{"compound": "Cs2Cd2Br3Cl3", "space_group": "R-3m", "method": "LDA", "formation energy [eV per atom]": -1.60}
{"compound": "NbWMo3", "space_group": "Fmm2", "system": "+2% biaxial strain in the (001) plane", "method": "MACE-MPA-0 (machine-learned potential)", "volume per atom [A^3/atom]": 16.5}
{"compound": "HfZrC2", "space_group": "R-3m", "system": "+3% shear strain between [1-100] and [0001]", "method": "revPBE", "DOS within ~0.2 eV of EF [states/eV per atom]": 0.146}
{"compound": "HfSSe", "system": "sheet", "method": "HSE06+SOC", "computed electronic band gap [eV]": 1.42}